Simulation summary

Crystal; Space group; Case; Functional; Remark; Result
monoclinic Ge2Hf2Ni(010); C2/m; 3.9 Å slab; DFT-r2SCAN; -; mean density of states in a window of roughly ±0.2 eV centred on EF 0.622 states/eV per atom
tetragonal lanthanum cobalt phosphide oxide(100); P4/nmm; 3.9 Å slab; DFT-PBEsol; doubtful; mean density of states in a window of roughly ±0.2 eV centred on EF 0.511 states/eV per atom
tetragonal Fe7Ir(100); I4/mmm; 8.0 Å slab; DFT-r2SCAN; -; "mean density of states in a window of roughly ±0.2 eV centred on EF 0.725 states/eV per atom; largest on-site spin moment 3.102 μB"
tetragonal BiYZr(100); I4/mmm; 6.4 Å slab; DFT-PBEsol; doubtful; mean density of states in a window of roughly ±0.2 eV centred on EF 1.593 states/eV per atom
orthorhombic RhV(100); Cmmm; 11.5 Å slab; r²SCAN+SOC; -; mean density of states in a window of roughly ±0.2 eV centred on EF 1.082 states/eV per atom
monoclinic Mn2Ni4Zn3(001); C2/m; 7.4 Å slab; DFT-r2SCAN; -; "mean density of states in a window of roughly ±0.2 eV centred on EF 0.570 states/eV per atom; DOS spin polarization near EF -20.98 %; largest on-site spin moment 3.677 μB"
orthorhombic HfPdSb(010); Pnma; 4.4 Å slab; DFT-PBEsol; -; mean density of states in a window of roughly ±0.2 eV centred on EF 0.800 states/eV per atom
tetragonal AlNi2V(110); P4/mmm; 9.3 Å slab; DFT-PBEsol; -; mean density of states in a window of roughly ±0.2 eV centred on EF 0.837 states/eV per atom
tetragonal AuCuGe2La; I-4m2; -; DFT (LDA); -; mean density of states in a window of roughly ±0.2 eV centred on EF 0.277 states/eV per atom
trigonal CGe2Si3; P3m1; -; rev-vdW-DF2; -; mean density of states in a window of roughly ±0.2 eV centred on EF 0.121 states/eV per atom
WReS3Se; Cm; sheet, 2 layers; rVV10; -; mean density of states in a window of roughly ±0.2 eV centred on EF 0.500 states/eV per atom
tetragonal Ag4Pd5Pt(110); P4/mmm; 7.9 Å slab; r²SCAN+SOC; -; mean density of states in a window of roughly ±0.2 eV centred on EF 0.726 states/eV per atom